First-principles data

Task: estimate the PBEsol result for MoCu2Ag (P4/mmm).
Answer: density of electronic states g(E) within roughly 0.2 eV on either side of the Fermi level 0.517 states/eV per atom, average vF 5.200 10⁵ m/s, modulus of rigidity (Hill average) 59.47 GPa, Young's modulus E in the Hill approximation 160.5 GPa, C11 289.2 GPa and C12 120.4 GPa